Computed values

Si(001)-2×1 surface without adsorbates, band of the wag of AsH2 bonded to Si (one mode per cell) at the reacting site after the step AsH3(g) → AsH2* + H* (at the two atoms of one dimer (bare Si and bare Si)), cell area 2.4 nm²
functional: PBEsol
remark: not checked against measurements; the product may have lower forms
infrared intensity (per cell, field normal to the surface): 3.6 km/mol

β-Si3N4(0001) functionalized with NH2 at 6.0/nm² and NH at 6.0/nm², band of the rock of CH3 bonded to Si (the 2nd highest in wavenumber of 3 such; one mode per cell) at the reacting site after the step N-H* + SiMe3Cl → N-SiMe2Cl* + CH4, cell area 1.5 nm²
functional: rev-vdW-DF2
remark: not checked against measurements; the product may have lower forms
infrared intensity (per cell, field normal to the surface): 2.0 km/mol

amorphous SiO2 with 4.1 OH/nm², band of the Si-C stretch of CH2 bonded to C and Si (mixed with the skeletal bend at Si bonded to C, two Cl and O; one mode per cell) at the reacting site after the step O-H* + Si(nPr)Cl3 → O-Si(nPr)Cl2* + HCl, cell area 1.5 nm²
functional: PBEsol
remark: not checked against measurements; one small patch, and a learned potential made the glass; the product may have lower forms
infrared intensity (per cell, field normal to the surface): 1.4 km/mol

hydroxylated α-Al2O3(0001) slab bearing 15.3 bridging OH per square nanometer of surface, band of the bend of OH bonded to two Al (the 3rd highest in wavenumber of 4 such; 4 modes per cell) at the reacting site after the step O-H* + O-MoF5* → (O)2MoF4* + HF (earlier: MoF6 binds at O-H and loses F as HF), cell area 1.4 nm²
functional: PBEsol
remark: not checked against measurements; the product may have lower forms
infrared intensity (per cell, field normal to the surface): 100 km/mol

Ge(110) covered with hydrogen except at the reacting site, band of the rock of SiH2 bonded to Ge and Si (mixed with the rock of SiH3 bonded to Si; one mode per cell) at the reacting site after the step Si2H6(g) → Si2H5* + H* (at two bonded surface atoms (bare Ge and bare Ge)), cell area 1.4 nm²
functional: r2SCAN+rVV10
remark: not checked against measurements; this method's intensities are noisy on Si and Ge, and weak ones by twofold or more; the product may have lower forms; less sure, as it couples to atoms that were held
infrared intensity (per cell, field normal to the surface): 1.1 km/mol

hydroxylated monoclinic HfO2(-111), with 2.3 terminal OH and 2.3 bridging OH per nm², band of the O-H stretch of hydrogen-bonded OH bonded to two Hf (the higher in wavenumber of 2 such; one mode per cell) at the reacting site before the step (O)2HfCl2* + H2O → (O)2HfCl(OH)* + HCl (earlier: HfCl4 binds at O-H and loses Cl as HCl, then the grafted group loses Cl as HCl to another O-H), 1.3 nm² cell
functional: PBEsol
remark: not checked against measurements; rough, from few k-points
infrared intensity (per cell, summed over both in-plane directions): 1500 km/mol